Calculated properties

an Y₂La₃(0001) slab (R3̄m) (d_slab = 14.6 Å) was studied in DFT-HSE06, where its calculated electronic band gap equals 0.00 eV.

Cu₂Ag (P3₁12) was studied in MACE-MPA-0 (machine-learned potential) (remark: without LO-TO splitting), where its highest optical phonon frequency at Γ equals 188 1/cm.

AlGa₃Sc₂N₆ (C2/m) was studied in DFT-PBEsol, where its directional harmonic mean hole mass ⟨1/m_h*⟩⁻¹ equals 1.041 m₀, its Hill-averaged shear modulus G_H equals 132.6 GPa, its E_VRH equals 331.8 GPa, its Poisson's ratio (Hill) equals 0.251 and its v_L (polycrystal) equals 8.314 km s⁻¹.

ReW₂S₃Se₃ (Cm) was studied in rVV10, where its calculated electronic band gap equals 0.00 eV.

Within PET-MAD-S 1.6 (machine-learned potential), a chlorine-on-tellurium substitution (ClTe) (site 6 of 7) in ScGeSb₃Te₇ (P3m1) (1 of 28 replaced) (remark: doubtful: it includes the strain energy of another functional's geometry) is found to have an energy of substitution of -0.72 eV.

A phosphorus-on-selenium substitution (PSe) in Cu₃AsSe₄ (P4̄3m) (6.25% P doping) was studied in DFT-r2SCAN, where its DOS within ~0.4 eV of E_F equals 0.450 states/eV per atom.

Within DFT-PBEsol, a neutral cobalt vacancy (VCo) in Co₂RuW (P4/mmm) (32-atom supercell, referenced to the pure elements) is found to have a ΔE_f of 2.62 eV.

V6MoFe (Pm-3) was studied in DFT (LDA), where its DOS within ~0.4 eV of E_F equals 1.140 states/eV per atom.